Computed values

Formula  Space group  Theory  Result
Rh₂IrZn₅  I4/mmm, No. 139  r²SCAN  unscreened plasma energy of free electrons 4.60 eV; least unscreened plasma energy over polarisations 4.13 eV; lowest plasmon 13.43 eV; plasmonic quality −ε1/ε2 at 633 nm 0.15; sunlight absorbed by an opaque piece 38 %; daylight through a 10 nm film 23 %
LaGa2AlS6  C2/c  r²SCAN  mean Bader basin volume (La) 21.1 Å³; mean Bader basin volume (Ga) 13.1 Å³; mean Bader basin volume (Al) 5.5 Å³; mean Bader basin volume (S) 30.4 Å³
KLiThSe₃  Cmcm, No. 63  r2SCAN+rVV10  hole mass (along a) 1.5 m_e; hole mass (along b) 1.7 m_e; hole mass (along c) 3.9 m_e
SrFeO₂Br  C2/m, No. 12  r2SCAN+U  electron effective mass 37.00 m_e
NaHCl2  R-3m  r²SCAN  electron mass (in the ab plane) 0.52 m_e; electron mass (along c) 0.37 m_e
Yb2SnNbO6  C2/m  r²SCAN  resistivity times mean free path along worst axis 242 ×10⁻¹⁶ Ω m²; spin polarisation of current -100 %
ZnH₄C₄O₄  C2, No. 5  r²SCAN  distance to the next valence band 0.02 eV
CrFe₂C  Pnma, No. 62  r²SCAN  magnetic moment 0.50 μB/atom
SrMgAu₂Zn  I4̄m2, No. 119  r²SCAN  colour CIELAB (L*) 85; colour CIELAB (a*) 1; colour CIELAB (b*) -2; colour CIELAB (C*) 2
C₈H₆N₂  P2₁2₁2₁, No. 19  r2SCAN+rVV10  energy above hull 231 meV/atom; cohesive energy 5.28 eV/atom; density 1.44 g/cm³
La2AgScSe5  Cmc21  r2SCAN+rVV10  mean Bader charge (Ag) 0.19 e; mean Bader charge (La) 1.84 e; mean Bader charge (Sc) 1.78 e; mean Bader charge (Se) -1.13 e
Sc₅P₃  P6₃/mcm, No. 193  r²SCAN  elastic constant (C11) 222 GPa; elastic constant (C12) 66.3 GPa; elastic constant (C13) 51.6 GPa; elastic constant (C33) 172 GPa; elastic constant (C44) 69.3 GPa